Computed values

MgCd3O4 in Pmmm by DFT (PBEsol) → elastic-constant Debye temperature TD 411.1 K